crystal; space group; system; functional; remark; result
Cd5Mg2S5Se2; R3m; -; r²SCAN; -; harmonic average of the effective mass of holes over crystal directions 0.521 m_0
AcCd2BiO6; R3; -; PBEsol; doubtful; harmonic average of the effective mass of holes over crystal directions 2.426 m_0
AgLuS2; I41md; at 1.5 GPa; mBEEF; -; harmonic average of the effective mass of holes over crystal directions 0.568 m_0
C20H10N4O2; P-1; at 1 GPa; r²SCAN+rVV10; -; harmonic average of the effective mass of holes over crystal directions 2.715 m_0
HgClI; P21/m; -; LDA; -; harmonic average of the effective mass of holes over crystal directions 1.080 m_0
ZrIn2MgN4; Pmm2; -; r²SCAN; -; harmonic average of the effective mass of holes over crystal directions 0.753 m_0
Hf3Sr4O10; I4/mmm; -1% biaxial strain in the (110) plane; r²SCAN; -; "harmonic average of the effective mass of holes over crystal directions 1.371 m_0; E(ε) − E(0) 2.887 meV per atom; average in-plane stress (σ_xx + σ_yy)/2 (tensile > 0) -3.091 GPa"
HgZnO2; R-3m; -1.6% biaxial strain in the (10-10) plane; r²SCAN; doubtful: a label or description may not fit the structure that was computed; "harmonic average of the effective mass of holes over crystal directions 1.145 m_0; E(ε) − E(0) 3.298 meV per atom; average in-plane stress (σ_xx + σ_yy)/2 (tensile > 0) -2.677 GPa"
AgAlBa2O4; P4/mmm; -; LMBJ; doubtful; harmonic average of the effective mass of holes over crystal directions 1.226 m_0
Ag3CuBa2O4; C2/m; -; PBEsol; -; harmonic average of the effective mass of holes over crystal directions 0.704 m_0
C12H16CdN2S8; C2/m; -; rVV10; doubtful; harmonic average of the effective mass of holes over crystal directions 2.506 m_0
La2OS2; P4/nmm; -; TASK; -; harmonic average of the effective mass of holes over crystal directions 1.373 m_0
ordered K2CuAs0.5Sb0.5; Amm2; -; PBEsol; doubtful; harmonic average of the effective mass of holes over crystal directions 1.565 m_0
Zn6SSeTe4; P3m1; -; r²SCAN; -; harmonic average of the effective mass of holes over crystal directions 0.305 m_0
ordered Mg0.5Cd0.5S; P3m1; -; r²SCAN; -; harmonic average of the effective mass of holes over crystal directions 0.583 m_0
potassium hexafluoroantimonate; Fm-3m; -; LDA; doubtful; harmonic average of the effective mass of holes over crystal directions 8.789 m_0